Computed values

We ran r²SCAN on HgMnS4C4N4 in I-4 and found that its electron density of states mass is 2.4 m_e, its effective density of conduction states at 300 K is 9.6e+19 per cm³, its distance to the next conduction band of its spin is 0.00 eV, its hole mass is 8.6 m_e, its hole density of states mass is 7.6 m_e and its effective density of valence states at 300 K is 5.3e+20 per cm³. We ran r2SCAN+rVV10 on C14H18Br2N2 in P1 and found that its electron density of states mass is 4.2 m_e, its effective density of conduction states at 300 K is 2.2e+20 per cm³, its distance to the next conduction band is 0.89 eV, its hole mass is 18 m_e, its hole density of states mass is 15 m_e and its effective density of valence states at 300 K is 1.4e+21 per cm³. When NbZnO3F in C2/m is calculated with r²SCAN, the electron density of states mass is 5.9 m_e, the effective density of conduction states at 300 K is 3.6e+20 per cm³, the distance to the next conduction band is 0.04 eV, the hole mass is 4.4 m_e, the hole density of states mass is 11 m_e and the effective density of valence states at 300 K is 9.2e+20 per cm³. When Cs4BrCl3 in Pm-3m is calculated with r2SCAN+rVV10, the electron density of states mass is 0.41 m_e, the effective density of conduction states at 300 K is 6.5e+18 per cm³, the distance to the next conduction band is 0.31 eV, the hole mass is 1.9 m_e, the hole density of states mass is 10 m_e and the effective density of valence states at 300 K is 8.2e+20 per cm³. When Zn2CuSbSe4 in I-42m is calculated with r2SCAN+rVV10, the electron density of states mass is 1.3 m_e, the effective density of conduction states at 300 K is 3.9e+19 per cm³, the distance to the next conduction band is 0.07 eV, the hole mass is 0.72 m_e, the hole density of states mass is 1.8 m_e and the effective density of valence states at 300 K is 6.1e+19 per cm³. We ran r2SCAN+rVV10 on C11H20N2O2 in Pc and found that its electron density of states mass is 7.3 m_e, its effective density of conduction states at 300 K is 5e+20 per cm³, its distance to the next conduction band is 0.00 eV, its hole mass is 11 m_e, its hole density of states mass is 8.1 m_e and its effective density of valence states at 300 K is 5.8e+20 per cm³. We ran r2SCAN+rVV10 on C12H20 in P-1 and found that its electron density of states mass is 0.96 m_e, its effective density of conduction states at 300 K is 2.4e+19 per cm³, its distance to the next conduction band is 1.58 eV, its hole mass is 4.9 m_e, its hole density of states mass is 7.4 m_e and its effective density of valence states at 300 K is 5.1e+20 per cm³. When In6MgCl8 in R-3 is calculated with r2SCAN+rVV10, the electron density of states mass is 5.1 m_e, the effective density of conduction states at 300 K is 2.9e+20 per cm³, the distance to the next conduction band is 0.09 eV, the hole mass is 1.7 m_e, the hole density of states mass is 5.6 m_e and the effective density of valence states at 300 K is 3.3e+20 per cm³. We ran r²SCAN on Er2SrS4 in Pnma and found that its electron density of states mass is 0.58 m_e, its effective density of conduction states at 300 K is 1.1e+19 per cm³, its distance to the next conduction band is 0.30 eV, its hole mass is 0.95 m_e, its hole density of states mass is 1.4 m_e and its effective density of valence states at 300 K is 4.1e+19 per cm³. We ran r2SCAN+U on Co3O2F4 in P21/c and found that its electron density of states mass is 17 m_e, its effective density of conduction states at 300 K is 1.7e+21 per cm³, its distance to the next conduction band of its spin is 0.03 eV, its hole mass is 11 m_e, its hole density of states mass is 15 m_e and its effective density of valence states at 300 K is 1.4e+21 per cm³. We ran r²SCAN on CoSr2N2 in C2/m and found that its electron density of states mass is 1.6 m_e, its effective density of conduction states at 300 K is 4.9e+19 per cm³, its distance to the next conduction band of its spin is 0.23 eV, its hole mass is 4.5 m_e, its hole density of states mass is 6.4 m_e and its effective density of valence states at 300 K is 4.1e+20 per cm³. We ran r2SCAN+rVV10 on C12H10N2S2Sn in P-1 and found that its electron density of states mass is 5.3 m_e, its effective density of conduction states at 300 K is 3.1e+20 per cm³, its distance to the next conduction band is 0.20 eV, its hole mass is 7.5 m_e, its hole density of states mass is 7.1 m_e and its effective density of valence states at 300 K is 4.8e+20 per cm³. When C15H8Br2O3 in P-1 is calculated with r2SCAN+rVV10, the electron density of states mass is 10 m_e, the effective density of conduction states at 300 K is 8.1e+20 per cm³, the distance to the next conduction band is 0.03 eV, the hole mass is 5.8 m_e, the hole density of states mass is 6.5 m_e and the effective density of valence states at 300 K is 4.2e+20 per cm³. When C4H6N7NaO2 in P21/c is calculated with r2SCAN+rVV10, the electron density of states mass is 6.5 m_e, the effective density of conduction states at 300 K is 4.1e+20 per cm³, the distance to the next conduction band is 0.00 eV, the hole mass is 5.8 m_e, the hole density of states mass is 11 m_e and the effective density of valence states at 300 K is 9.7e+20 per cm³. We ran r2SCAN+rVV10 on Cs5PaS5 in C2 and found that its electron density of states mass is 18 m_e, its effective density of conduction states at 300 K is 1.9e+21 per cm³, its distance to the next conduction band is 0.03 eV, its hole mass is 4.2 m_e, its hole density of states mass is 9.8 m_e and its effective density of valence states at 300 K is 7.7e+20 per cm³. We ran r2SCAN+rVV10 on C16H16N2O2 in P-1 and found that its electron density of states mass is 3.8 m_e, its effective density of conduction states at 300 K is 1.8e+20 per cm³, its distance to the next conduction band is 1.04 eV, its hole mass is 3.9 m_e, its hole density of states mass is 4.4 m_e and its effective density of valence states at 300 K is 2.3e+20 per cm³. We ran r2SCAN+rVV10 on C10H10BrNO3S in P-1 and found that its electron density of states mass is 6.4 m_e, its effective density of conduction states at 300 K is 4e+20 per cm³, its distance to the next conduction band is 0.06 eV, its hole mass is 16 m_e, its hole density of states mass is 12 m_e and its effective density of valence states at 300 K is 9.9e+20 per cm³. We ran r2SCAN+rVV10 on InSr2LiBr6 in R3 and found that its electron density of states mass is 0.99 m_e, its effective density of conduction states at 300 K is 2.5e+19 per cm³, its distance to the next conduction band is 0.81 eV, its hole mass is 5.4 m_e, its hole density of states mass is 9.4 m_e and its effective density of valence states at 300 K is 7.3e+20 per cm³. We ran r2SCAN+U on FrFeMo2O8 in P-3 and found that its electron density of states mass is 6.5 m_e, its effective density of conduction states at 300 K is 4.1e+20 per cm³, its distance to the next conduction band of its spin is 0.06 eV, its hole mass is 8.3 m_e, its hole density of states mass is 9.3 m_e and its effective density of valence states at 300 K is 7.1e+20 per cm³. When C12H25NO13 in P1 is calculated with r2SCAN+rVV10, the electron density of states mass is 17 m_e, the effective density of conduction states at 300 K is 1.8e+21 per cm³, the distance to the next conduction band is 0.86 eV, the hole mass is 7.8 m_e, the hole density of states mass is 6.9 m_e and the effective density of valence states at 300 K is 4.6e+20 per cm³. When FeSn2F6 in P21/c is calculated with r2SCAN+U, the electron density of states mass is 1.5 m_e, the effective density of conduction states at 300 K is 4.6e+19 per cm³, the distance to the next conduction band of its spin is 0.02 eV, the hole density of states mass is 34 m_e, the effective density of valence states at 300 K is 5e+21 per cm³ and the distance to the next valence band of its spin is 1.38 eV. We ran r²SCAN on K3NaPt2O6 in C2/m and found that its electron density of states mass is 6.0 m_e, its effective density of conduction states at 300 K is 3.6e+20 per cm³, its distance to the next conduction band is 0.20 eV, its hole mass is 1.9 m_e, its hole density of states mass is 3.7 m_e and its effective density of valence states at 300 K is 1.8e+20 per cm³. When PdBrF in R-3m is calculated with r2SCAN+rVV10, the electron density of states mass is 1.2 m_e, the effective density of conduction states at 300 K is 3.2e+19 per cm³, the distance to the next conduction band is 0.30 eV, the hole mass is 24 m_e, the hole density of states mass is 25 m_e and the effective density of valence states at 300 K is 3.1e+21 per cm³. When cubic boron monoarsenide in F-43m is calculated with r²SCAN, the electron density of states mass is 1.2 m_e, the effective density of conduction states at 300 K is 3.3e+19 per cm³, the distance to the next conduction band is 0.47 eV, the hole mass is 0.28 m_e, the hole density of states mass is 0.97 m_e and the effective density of valence states at 300 K is 2.4e+19 per cm³.